| Crystal | Space group | Theory | Remark | Result |
|---|---|---|---|---|
| Li2CuBiS4 | I-42m | hybrid DFT (HSE06) | - | elastic constant C44 22.39 GPa; highest zone-centre vibration of the computed cell 376.4 cm⁻¹; Poisson's ratio (Hill average) 0.305; longitudinal speed of sound in a polycrystal 4.041 km/s; transverse speed of sound in a polycrystal 2.139 km/s; elastic Debye temperature 256.1 K |
| TeAsF | P3m1 | PET-MAD-S 1.6+D3(BJ) (machine-learned potential) | doubtful: it relaxed to a cell whose proportions differ from the given one's by over 8% | elastic constant C44 23.03 GPa; Poisson's ratio (Hill average) 0.301 |
| Ta2V4C3 | P3m1 | DFT-PBEsol | - | elastic constant C44 83.45 GPa; Poisson's ratio (Hill average) 0.288; longitudinal speed of sound in a polycrystal 6.504 km/s; transverse speed of sound in a polycrystal 3.549 km/s; elastic Debye temperature 519.5 K |
| CsScS2 | P6_3/mmc | PET-OMAD-S+D3(BJ) (machine-learned potential) | - | elastic constant C44 34.59 GPa; Poisson's ratio (Hill average) 0.247; longitudinal speed of sound in a polycrystal 4.899 km/s; transverse speed of sound in a polycrystal 2.839 km/s; elastic Debye temperature 326.4 K |
| ReAlSn | I4mm | SevenNet-0 (machine-learned potential) | - | elastic constant C44 19.96 GPa; Poisson's ratio (Hill average) 0.403; longitudinal speed of sound in a polycrystal 3.629 km/s; transverse speed of sound in a polycrystal 1.465 km/s; elastic Debye temperature 193.6 K |
| SrAlSn | P-6m2 | PET-OMat-S (machine-learned potential) | - | elastic constant C44 21.84 GPa; Poisson's ratio (Hill average) 0.233; longitudinal speed of sound in a polycrystal 4.237 km/s; transverse speed of sound in a polycrystal 2.500 km/s; elastic Debye temperature 265.8 K |
| ZrRuTe | F-43m | WC | - | elastic constant C44 62.21 GPa; Poisson's ratio (Hill average) 0.314; longitudinal speed of sound in a polycrystal 5.321 km/s; transverse speed of sound in a polycrystal 2.772 km/s; elastic Debye temperature 335.9 K |
| α-AlH3 | - | DFT (r2SCAN) | - | elastic constant C44 60.63 GPa; Poisson's ratio (Hill average) 0.048; longitudinal speed of sound in a polycrystal 8.329 km/s; transverse speed of sound in a polycrystal 5.739 km/s; elastic Debye temperature 919.6 K |